Computed values

Calculations on the third transition state in the aqueous cleavage of the Si-O bond of Si(OH)2-O in the ring Si(OH)2O(Si(OH)2O)3 (a cluster model of SiO2) by HF2⁻ (3 further explicit waters, etchant at 1 mol/L, associative path; at this point: H transfer) with ωB97M-V/SMD//B3LYP-D4 yield a Si-O Wiberg bond order (bond to the leaving group) of 0.41, an intrinsic atomic orbital charge on the central Si of 1.92 e and an intrinsic atomic orbital charge on the leaving O of -0.91 e.

With ωB97M-V/SMD//B3LYP-D4, we obtain for the first transition state in the aqueous cleavage of the Si-O bond of Si(OH)3-OPO(OH)2 (a cluster model of phosphosilicate glass) by HF (3 further explicit waters, etchant at 1 mol/L, associative path; at this point: Si-F forms and H transfer) a Si-O Wiberg bond order (bond to the leaving group) of 0.62, an intrinsic atomic orbital charge on the central Si of 1.93 e, an intrinsic atomic orbital charge on the leaving O of -0.97 e and a Si-F Wiberg bond order (forming bond) of 0.24.

With ωB97M-V/SMD//B3LYP-D4, we obtain for the third transition state in the aqueous cleavage of the Si-O bond of Si(OSiH3)2(OH)-OSiH3 (a cluster model of SiO2) by acetic acid (3 further explicit waters, etchant at 1 mol/L, associative path; at this point: Si-O breaks) a Si-O Wiberg bond order (bond to the leaving group) of 0.17, an intrinsic atomic orbital charge on the central Si of 1.91 e and an intrinsic atomic orbital charge on the leaving O of -0.87 e.

Calculations on the first transition state in the aqueous cleavage of the Si-O bond of Si(OSiH3)3-OH (a cluster model of SiO2) by HF (3 further explicit waters, etchant at 1 mol/L, associative path; at this point: Si-F forms and 2 H transfers) with ωB97M-V/SMD//B3LYP-D4 yield a Si-O Wiberg bond order (bond to the leaving group) of 0.71, an intrinsic atomic orbital charge on the central Si of 1.89 e, an intrinsic atomic orbital charge on the leaving O of -0.88 e and a Si-F Wiberg bond order (forming bond) of 0.25.

With ωB97M-V/SMD//B3LYP-D4, we obtain for the first transition state in the aqueous cleavage of the Si-O bond of Si(OSiH3)2F-OSiH3 (a cluster model of SiO2) by acid hydrolysis with H3O⁺ (3 further explicit waters, etchant at 1 mol/L, associative path; at this point: Si-O forms) a Si-O Wiberg bond order (bond to the leaving group) of 0.74, an intrinsic atomic orbital charge on the central Si of 1.94 e, an intrinsic atomic orbital charge on the leaving O of -1.01 e and a Si-O Wiberg bond order (forming bond) of 0.21.

With ωB97M-V/SMD//B3LYP-D4, we obtain for the first transition state in the aqueous cleavage of the Si-O bond of Si(OH)-O at a bridgehead of the cage Si(OSiH2O)3SiH (a cluster model of SiO2) by HF with H3O⁺ (3 further explicit waters, etchant at 1 mol/L, its parts already together, associative path; at this point: Si-F forms and H transfer) a Si-O Wiberg bond order (bond to the leaving group) of 0.71, an intrinsic atomic orbital charge on the central Si of 1.90 e, an intrinsic atomic orbital charge on the leaving O of -1.00 e and a Si-F Wiberg bond order (forming bond) of 0.24.

Calculations on the second transition state in the aqueous cleavage of the Si-O bond of Si(OH)2F-OSi(OH)3 (a cluster model of SiO2) by HF with H3PO4 (3 further explicit waters, etchant at 1 mol/L, its parts already together, associative path; at this point: H transfer) with ωB97M-V/SMD//B3LYP-D4 yield a Si-O Wiberg bond order (bond to the leaving group) of 0.40, an intrinsic atomic orbital charge on the central Si of 1.98 e and an intrinsic atomic orbital charge on the leaving O of -0.91 e.

Calculations on the fourth intermediate in the aqueous cleavage of the Si-O bond of Si(OSiH3)2(OCH3)-OSiH3 (a cluster model of SiO2) by water (3 further explicit waters, in pure water, associative path; at this point: adduct) with ωB97M-V/SMD//B3LYP-D4 yield a Si-O Wiberg bond order (bond to the leaving group) of 0.34, an intrinsic atomic orbital charge on the central Si of 1.86 e and an intrinsic atomic orbital charge on the leaving O of -0.84 e.

With ωB97M-V/SMD//B3LYP-D4, we obtain for TS2 for H2SO4-assisted Si–O hydrolysis of Si(OH)3-OSi(OH)3 (SiO2 cluster model) in water (3 further explicit waters, etchant at 1 mol/L, its parts already together, associative path; at this point: H transfer) a Si-O Wiberg bond order (bond to the leaving group) of 0.46, an intrinsic atomic orbital charge on the central Si of 1.88 e and an intrinsic atomic orbital charge on the leaving O of -0.93 e.

Calculations on the first transition state in the aqueous cleavage of the Si-O bond of Si(OH)2F-OSi(OH)3 (a cluster model of SiO2) by acetic acid (3 further explicit waters, etchant at 1 mol/L, associative path; at this point: Si-O forms) with ωB97M-V/SMD//B3LYP-D4 yield a Si-O Wiberg bond order (bond to the leaving group) of 0.72, an intrinsic atomic orbital charge on the central Si of 1.97 e, an intrinsic atomic orbital charge on the leaving O of -1.02 e and a Si-O Wiberg bond order (forming bond) of 0.19.

With ωB97M-V/SMD//B3LYP-D4, we obtain for the third TS of the aqueous Si(OSiH3)2(OH)-OSiH3 + HF reaction (Si-O bond-breaking pathway, cluster model of SiO2) (3 further explicit waters, etchant at 1 mol/L, associative path; at this point: Si-O breaks) a Si-O Wiberg bond order (bond to the leaving group) of 0.19, an intrinsic atomic orbital charge on the central Si of 1.96 e and an intrinsic atomic orbital charge on the leaving O of -0.87 e.

With ωB97M-V/SMD//B3LYP-D4, we obtain for the second intermediate in the aqueous cleavage of the Si-O bond of Si(CH2NH2)(OH)2-OSiH3 (a cluster model of a low-k film or a silane's monolayer) by HF with H3O⁺ (3 further explicit waters, etchant at 1 mol/L, its parts already together, associative path; at this point: adduct) a Si-O Wiberg bond order (bond to the leaving group) of 0.32, an intrinsic atomic orbital charge on the central Si of 1.84 e, an intrinsic atomic orbital charge on the leaving O of -0.86 e and a Si-F Wiberg bond order (new bond) of 0.52.

Calculations on the second transition state in the aqueous cleavage of the Si-O bond of Si(OSi(OH)3)F2-OSi(OH)3 (a cluster model of SiO2) by HF with H3O⁺ (3 further explicit waters, etchant at 1 mol/L, its parts already together, associative path; at this point: H transfer) with ωB97M-V/SMD//B3LYP-D4 yield a Si-O Wiberg bond order (bond to the leaving group) of 0.43, an intrinsic atomic orbital charge on the central Si of 2.04 e and an intrinsic atomic orbital charge on the leaving O of -0.90 e.

With ωB97M-V/SMD//B3LYP-D4, we obtain for the third transition state in the aqueous cleavage of the Si-O bond of Si(CH2SiH3)(OH)2-OSiH3 (a cluster model of a low-k film or a silane's monolayer) by HF with H3O⁺ (3 further explicit waters, etchant at 1 mol/L, its parts already together, associative path; at this point: H transfer) a Si-O Wiberg bond order (bond to the leaving group) of 0.46, an intrinsic atomic orbital charge on the central Si of 1.84 e and an intrinsic atomic orbital charge on the leaving O of -0.94 e.

With ωB97M-V/SMD//B3LYP-D4, we obtain for aqueous Si-OH at a corner of the cage Si4O6, whose other corners bear H (reactant state, dash marks the bond to be attacked) a Si-O Wiberg bond order (bond to the leaving group) of 0.84, an intrinsic atomic orbital charge on the central Si of 1.95 e, an intrinsic atomic orbital charge on the leaving O of -0.88 e, a HOMO energy of -12.014 eV and a LUMO energy (may be a diffuse state) of 0.717 eV.

Calculations on the third transition state in the aqueous cleavage of the Si-O bond of Si(OH)F2-OSiH3 (a cluster model of SiO2) by water (helped by H2SO4) (3 further explicit waters, etchant at 1 mol/L, its parts already together, associative path; at this point: Si-O breaks) with ωB97M-V/SMD//B3LYP-D4 yield a Si-O Wiberg bond order (bond to the leaving group) of 0.22, an intrinsic atomic orbital charge on the central Si of 2.01 e and an intrinsic atomic orbital charge on the leaving O of -0.87 e.

With ωB97M-V/SMD//B3LYP-D4, we obtain for the first transition state in the aqueous cleavage of the Si-O bond of Si(OH)3-OCH3 (a cluster model of deposited SiO2) by HF2⁻ (3 further explicit waters, etchant at 1 mol/L, associative path; at this point: Si-F forms and H transfer) a Si-O Wiberg bond order (bond to the leaving group) of 0.61, an intrinsic atomic orbital charge on the central Si of 1.90 e, an intrinsic atomic orbital charge on the leaving O of -0.75 e and a Si-F Wiberg bond order (forming bond) of 0.25.

With ωB97M-V/SMD//B3LYP-D4, we obtain for the transition state in the aqueous cleavage of the Si-O bond of SiH3-OSiH3 (a cluster model of hydrogen silsesquioxane) by H3PO4 (3 further explicit waters, etchant at 1 mol/L, direct path with no adduct; at this point: Si-O forms, Si-O breaks and 3 H transfers) a Si-O Wiberg bond order (bond to the leaving group) of 0.50, an intrinsic atomic orbital charge on the central Si of 0.98 e, an intrinsic atomic orbital charge on the leaving O of -1.01 e and a Si-O Wiberg bond order (forming bond) of 0.35.

With ωB97M-V/SMD//B3LYP-D4, we obtain for the second transition state in the aqueous cleavage of the Si-O bond of SiF2-O in the ring SiF2O(SiH2O)4 (a cluster model of SiO2) by water (helped by H3PO4) (3 further explicit waters, etchant at 1 mol/L, associative path; at this point: H transfer) a Si-O Wiberg bond order (bond to the leaving group) of 0.45, an intrinsic atomic orbital charge on the central Si of 1.98 e and an intrinsic atomic orbital charge on the leaving O of -0.91 e.

Calculations on the first transition state in the aqueous cleavage of the Si-O bond of Si(OSiH3)F2-OSiH3 (a cluster model of SiO2) by water (helped by H2PO4⁻) (3 further explicit waters, etchant at 1 mol/L, associative path; at this point: Si-O forms) with ωB97M-V/SMD//B3LYP-D4 yield a Si-O Wiberg bond order (bond to the leaving group) of 0.71, an intrinsic atomic orbital charge on the central Si of 2.02 e, an intrinsic atomic orbital charge on the leaving O of -1.00 e and a Si-O Wiberg bond order (forming bond) of 0.19.

With ωB97M-V/SMD//B3LYP-D4, we obtain for the intermediate in the aqueous cleavage of the Si-O bond of SiH(OH)2-OSiH3 (a cluster model of hydrogen silsesquioxane) by water (3 further explicit waters, in pure water, associative path; at this point: adduct) a Si-O Wiberg bond order (bond to the leaving group) of 0.47, an intrinsic atomic orbital charge on the central Si of 1.64 e and an intrinsic atomic orbital charge on the leaving O of -0.98 e.

With ωB97M-V/SMD//B3LYP-D4, we obtain for the second intermediate in the aqueous cleavage of the Si-O bond of Si(OH)3-OHf(OH)3 (a cluster model of a silicate of Hf) by water (helped by H3PO4) (3 further explicit waters, etchant at 1 mol/L, associative path; at this point: adduct) a Si-O Wiberg bond order (bond to the leaving group) of 0.47, an intrinsic atomic orbital charge on the central Si of 1.88 e and an intrinsic atomic orbital charge on the leaving O of -0.83 e.

Calculations on the second transition state in the aqueous cleavage of the Si-O bond of Si(NHSiH3)2(OH)-OSiH3 (a cluster model of silicon oxynitride) by acid hydrolysis with H3O⁺ (3 further explicit waters, etchant at 1 mol/L, associative path; at this point: 3 H transfers) with ωB97M-V/SMD//B3LYP-D4 yield a Si-O Wiberg bond order (bond to the leaving group) of 0.67, an intrinsic atomic orbital charge on the central Si of 1.80 e and an intrinsic atomic orbital charge on the leaving O of -1.01 e.

Calculations on the second intermediate in the aqueous cleavage of the Si-O bond of SiF2-O in the ring SiF2O(SiH2O)2 (a cluster model of strained SiO2) by F⁻ (3 further explicit waters, etchant at 1 mol/L, associative path; at this point: adduct) with ωB97M-V/SMD//B3LYP-D4 yield a Si-O Wiberg bond order (bond to the leaving group) of 0.53, an intrinsic atomic orbital charge on the central Si of 1.93 e and an intrinsic atomic orbital charge on the leaving O of -1.01 e.